First-principles data

* TaTiCo6Al4 (space group Pmm2), -1.5% biaxial strain in the (001) plane: GGA-PBE volume per atom 12.3 Å³ per atom
* PbSnSe2 (space group R-3m), +2.4% uniaxial strain along [11-20]: r2SCAN meta-GGA strain energy 3.041 meV per atom, stress along the uniaxial loading direction (positive for tension) 1.426 GPa
* ordered BiBr1.5I1.5, two-dimensional crystal, +4.8% in-plane uniaxial strain perpendicular to the shortest lattice vector, other dimensions fixed: GGA-PBE (remark: doubtful) IP 6.83 eV
* LiMn2F5 (space group Cmcm): r2SCAN meta-GGA magnetic moment 0.00 μ_B/atom
* Pt7NiGe2Si6 (space group Pm), [100] axis strained uniaxially by -0.8%: SevenNet-0 (machine-learned potential) strain energy 0.264 meV per atom, stress along the uniaxial loading direction (positive for tension) -0.673 GPa
* MgIn2HfO6 (space group P-3m1), +1.5% uniaxial strain along [11-20]: r2SCAN meta-GGA (remark: without LO-TO splitting) highest Γ-point phonon frequency 686 cm⁻¹
* SnGe15 (space group P3m1): GFN1-xTB (tight binding) volume per atom 24.8 Å³ per atom
* AlBNAs (space group P-6m2): DFT-LDA directionally averaged hole effective mass (harmonic mean) 0.211 m_e, Voigt–Reuss–Hill shear modulus 45.67 GPa, VRH-averaged elastic modulus E 115.3 GPa, elastic stiffness c11 411.4 GPa, elastic stiffness c12 152.8 GPa
* Li2Cr2CS (space group P4mm): PW91 mean density of states in a window of roughly ±0.2 eV centred on E_F 0.673 states/eV per atom, spin polarization around the Fermi energy -2.66 %, highest spin moment of any atom 0.417 Bohr magnetons
* CuScCl4 (space group P2/m): PBE+D3(BJ) (remark: doubtful) average electron effective mass 1.76 m_e
* GdZn2Al (space group R-3m): PBE+U highest spin moment of any atom 6.970 Bohr magnetons
* half-Heusler HfPtGe (space group F-43m): GLLB-SC average electron effective mass 0.81 m_e